Ce₃TlRb₃Se₈ (R3̄m, No. 166) | r²SCAN+rVV10 | plasma energy: 0.99 eV | root-mean-square Fermi velocity: 0.87 ×10⁵ m/s | ρ0 × λ: 151 ×10⁻¹⁶ Ω m² | smallest intraband plasma frequency: 0.17 eV | ħω_p (max): 1.21 eV | product of resistivity and electron mean free path along the most favourable axis: 102 ×10⁻¹⁶ Ω m²
Ba2Ag3Zn4Ga (P-4m2) | DFT (r2SCAN) | plasma energy: 3.81 eV | root-mean-square Fermi velocity: 5.13 ×10⁵ m/s | ρ0 × λ: 19.5 ×10⁻¹⁶ Ω m² | smallest intraband plasma frequency: 2.88 eV | ħω_p (max): 4.19 eV | product of resistivity and electron mean free path along the most favourable axis: 15.9 ×10⁻¹⁶ Ω m²